{"formula": "TiAl", "sg": "P4/mmm", "case": "L10 structure, in biaxial tension in (100), equal strains in the plane, free along its normal", "xc": "RPBE", "true stress averaged over the two in-plane directions at ε_biax = 0.8% [GPa]": 1.24, "true stress averaged over the two in-plane directions at ε_biax = 2% [GPa]": 2.76, "true stress averaged over the two in-plane directions at ε_biax = 4% [GPa]": 4.97, "true stress averaged over the two in-plane directions at ε_biax = 6% [GPa]": 6.86, "true stress averaged over the two in-plane directions at ε_biax = 8% [GPa]": 8.19, "true stress averaged over the two in-plane directions at ε_biax = 9% [GPa]": 8.49}
{"formula": "clean GaN (11-20)", "case": "reaction Mg(C5H5)2(g) → MgC5H5* + C5H5* (dissociative adsorption; MgC5H5 goes to the Ga atom and C5H5 to the N atom) at two bonded surface atoms (bare Ga and bare N), cell cross-section 1.14 nm² parallel to the surface", "xc": "ωB97M-V//r2SCAN+rVV10", "remark": "not checked against measurements", "reactant adsorption energy (negative if bound) [eV]": -1.51}
{"formula": "thermal ALD of TiSi2 on Si-terminated C49-TiSi2(021) (axes a < c < b) from TiF4, then Si2Cl6, then H2", "case": "doses: 10 Pa for 2 s then 100 Pa for 10 s then 100 Pa for 10 s, with 5 s purges", "xc": "a mean-field microkinetic model on optB88-vdW//rev-vdW-DF2 (worse than guessing on published processes)", "remark": "this model missed its lab check; some by-products' volatility is assumed; no growth of TiSi2; that may be false, as this functional puts deposition too far uphill", "net Si loading per cycle at T = 100 °C [atoms/nm²]": -0.0077, "net Ti loading per cycle at T = 100 °C [atoms/nm²]": 0.0071, "net Si loading per cycle at T = 200 °C [atoms/nm²]": 0.0055, "net Ti loading per cycle at T = 200 °C [atoms/nm²]": 0.0056, "net Si loading per cycle at T = 300 °C [atoms/nm²]": -0.0062, "net Ti loading per cycle at T = 300 °C [atoms/nm²]": 0.00}
{"formula": "CuAl2 (copper dialuminide)", "sg": "I4/mcm, no. 140", "case": "Y atom occupying a Cu lattice site", "xc": "PBEsol on r2SCAN geometries", "remark": "not checked against measurements", "Y impurity formation energy, referenced to bulk Y and bulk Cu [eV]": 2.41}
{"formula": "Si(100)-(2×1), with one Cl on each dimer atom", "case": "etch step (*Si)2(*SiCl)SiCl + Cl(g) → (*Si)(*SiCl)SiCl2 + *Si• (Cl• breaking the Si-Si back bond; biaxially strained by -2%), 1.14 nm² cell", "xc": "RPBE//r2SCAN+rVV10", "remark": "r2SCAN+rVV10 missed its lab check on barriers; a barrierless path may exist; a lower path may exist; semilocal DFT tends to lower or remove radicals' barriers; the saddle may be that of another motion; without the halogen atom's spin-orbit coupling", "TS energy relative to separated reactants [eV]": 0.32}
{"formula": "α-cristobalite SiO2(101) with 4.9 single silanols per nm²", "case": "reaction O-Sc(C5H5)2* + O3 → O-Sc(C5H5)(C5H5O3)* (oxidant's insertion; following O-H* + ScCp3 → O-Sc(C5H5)2* + CpH; the grafted Sc is bonded to one O and one OH of the surface), 1.63 nm² cell", "xc": "rev-vdW-DF2//r2SCAN+rVV10", "remark": "not checked against measurements", "reactant adsorption energy (negative if bound) [eV]": -0.66, "E(product) − E(separated reactants) [eV]": -1.04, "reaction energy at the most stable site found, from separated reactants to product [eV]": -1.15}
{"formula": "a shorted capacitor of polar (Pca21) Hf0.5Zr0.5O2 (001) between N-ended TiN(111) electrodes", "case": "8 cation planes thick, ordered alloy, rock-salt TiN strained to fit the film, abrupt single-domain model, polarization counted from cubic fluorite, with 1 O removed for each outermost cation at its top interface, polarized away from the top interface, planes counted from the interface that the polarization points away from", "xc": "r2SCAN+rVV10", "remark": "not checked against measurements", "electronic density of states D(E_F) in cation layer 7 [per eV per cation]": 0.00056, "electronic density of states D(E_F) in cation layer 8 [per eV per cation]": 0.0080}
{"formula": "3C-silicon carbide", "case": "Br atom occupying a C lattice site, q = +1, defect density 1×10²⁰ cm⁻³, without phonon-carrier scattering", "xc": "PBEsol (partly with r2SCAN force constants) + T-matrix and Boltzmann transport", "remark": "the same calculation in r2SCAN missed its lab check on dopants that give free carriers; the defect's scattering is probably a little low; may not be converged in the phonon mesh; from a small supercell, whose images affect the defect strongly", "phonon thermal conductivity k_ph at 300 K for a Casimir length of 20 nm [W/m·K]": 28.4, "phonon thermal conductivity k_ph at 300 K for a Casimir length of 100 nm [W/m·K]": 58.9, "phonon thermal conductivity k_ph at 300 K for a Casimir length of 1000 nm [W/m·K]": 91.3}
{"formula": "cubic Y2O3", "sg": "Ia-3", "case": "Sb on Y's site, on the Y site with 6 O neighbours at a mean 2.28 Å, net spin 1 μB at charge -3 and 0 μB at charge -4", "xc": "HISS", "remark": "it has rearranged away from the named sites; one charge is never the lowest (negative U); the same atoms are lower as another defect; this method missed its lab check", "(3−/4−) transition level above the valence band [eV]": 5.70, "(3−/4−) transition level below the conduction band [eV]": 0.72}
{"formula": "ferroelectric orthorhombic hafnium oxide", "case": "pair made of an Y atom occupying a Hf lattice site and a Ta atom occupying a Hf lattice site, charge -1, spin 1/2, about C1 symmetry, nucleus: Y with 7 O at 2.19 to 2.35 Å, part of the defect, 3.7 Å from the atom with the most spin", "xc": "PBEsol on HSE06 geometries", "remark": "hardly checked against measurements for such a metal; the electron may be partly the host's own; the isotropic part lacks core polarization", "⁸⁹Y Fermi contact coupling a_iso [MHz]": -0.28, "⁸⁹Y uniaxial hyperfine constant (A∥ − a_iso)/2 [MHz]": -0.09}
{"formula": "Ru_Al substitutional defect at the Σ3 (112)/[1-10] symmetric tilt GB in L1₂ Al3Sc", "case": "with 0.61 solute atoms per square nanometre", "xc": "r2SCAN", "closest Ru-Al approach [Å]": 2.56, "closest Ru-Sc approach [Å]": 2.73, "Bader charge of the Ru solute [e]": -3.29, "extra boundary-normal displacement of the grains compared with the clean boundary (positive = expansion) [Å]": 0.00}
{"formula": "P at the Cu(111)/Al-terminated wurtzite AlN(0001) coincidence interface", "case": "0.72 nm² of interface per solute atom, surface cell ratio 13:9, relative rotation 13.9°, residual AlN strain -2.2% / -2.2%", "xc": "PBEsol", "remark": "not checked against measurements; an idealized interface, with no sites tried inside the AlN", "E_seg at the most favorable segregation site, relative to a substitutional site in bulk Cu (negative if bound) [eV]": -0.72}
{"formula": "a Si dangling bond (backed by three C) with As in place of the Si near the interface of SiO2 on the polar faces of 4H-SiC", "case": "0.8 Å into the 4H-SiC from interface 1, the Si face, (0001), of 4H-SiC against SiO2", "xc": "HSE06", "remark": "one site in one model; this method missed its lab check", "isotropic As-75 hyperfine coupling constant of the atom with the largest spin density, charge state +1 [MHz]": 1043.7}
{"formula": "individual Mo adatom at the Ir(111) B-step with triangular microfacets", "xc": "transition-state theory on r2SCAN+rVV10", "remark": "this method missed its lab check on barriers; the adatom is metastable, as it's lower once it enters or rearranges the surface", "k_terrace per path for hopping (T = 25 °C) [s⁻¹]": 550}
{"formula": "cubic aluminum arsenide", "case": "Ti atom occupying an Al lattice site, spin-polarized, total moment 0 μB at charge state +1 and 1 μB at charge state 0", "xc": "HSE06", "remark": "such barriers missed their lab check, and real ones can be far lower", "classical e⁻ capture barrier (CCD curve crossing, q_initial = +1) [eV]": 2.48, "electron capture barrier from Marcus theory (initial charge state +1) [eV]": 2.16, "E_b,p (classical, CC diagram, q = 0 before capture) [eV]": 0.32, "Marcus activation energy for hole capture by the defect in charge state 0 [eV]": 0.30}
{"formula": "otherwise unpassivated InN(11-20) surface", "case": "reaction NH3(g) + C2H5* → NH2* + C2H6(g) (exchange with a surface group; the molecule's H atom bonds to the surface group's C atom, and the rest of the molecule stays on the surface) at a surface In atom, H on an adjacent N, 1.40 nm² surface cell", "xc": "HSE06-D3(BJ)//r2SCAN+rVV10", "remark": "not checked against measurements", "reactant adsorption energy (negative if bound) [eV]": -1.65, "reaction energy from separated reactants to separated products [eV]": 0.25, "reaction energy at the most stable site found, from separated reactants to separated products [eV]": -0.32, "energy change from separated reactants to products still adsorbed on the surface [eV]": -0.25, "product desorption energy [eV]": 0.50}